Calculated properties

We ran DFT-r2SCAN on HfZrNi$_2$ (space group Amm2, no. 38) and found that its formation energy is -0.48 eV/atom.
When Cu$_3$Sc$_5$In$_2$S$_{10}$ (space group P2/m, no. 10) is calculated with r²SCAN+rVV10, the formation energy is -1.51 eV/atom.
When Sn3Ge19Si4 (space group R3) is calculated with r²SCAN+rVV10, the formation energy is 0.03 eV/atom.
We ran DFT-r2SCAN on W4Co2InSn (space group Cmcm) and found that its formation energy is 0.11 eV/atom.
We ran DFT-r2SCAN on Ta$_3$BeB$_5$ (space group Amm2, no. 38) and found that its formation energy is -0.72 eV/atom.
When Th$_8$Zn$_5$Ga$_3$Si$_{10}$ (space group P3m1, no. 156) is calculated with DFT-r2SCAN, the formation energy is -0.60 eV/atom.
We ran DFT-r2SCAN on MgGa14TcN16 (space group Cm) and found that its formation energy is -0.56 eV/atom.
When 2H-tungsten ditelluride (space group P6$_3$/mmc, no. 194) is calculated with r²SCAN+rVV10, the formation energy is -0.07 eV/atom. As measured, WTe2 (Pmn21) has a formation enthalpy of -38 kJ/mol (single crystal, 298.15 K, fluorine combustion calorimetry).
When Hf$_3$Al$_3$C$_5$ (space group P6$_3$/mmc, no. 194) is calculated with DFT-r2SCAN, the formation energy is -0.72 eV/atom.
When Mg3Be10N8 (space group P-3m1) is calculated with DFT-r2SCAN, the formation energy is -1.02 eV/atom.
When InGaTe$_3$ (space group Cc, no. 9) is calculated with DFT-HSE06, the formation energy is -0.43 eV/atom.
When Mo$_{41}$C$_{38}$ (space group Imm2, no. 44) is calculated with DFT-PBEsol, the formation energy is -0.17 eV/atom.